Calculated properties

At the hybrid DFT (HSE06) level, tetragonal Y₃Cu₂CmO₈ (P4mm, #99) shows a calculated direct band gap of 2.55 eV.
At the DFT (r2SCAN) level, Li3Tl3PdO8 (R-3m) shows an energy separation between the two highest valence bands of 0.00 eV.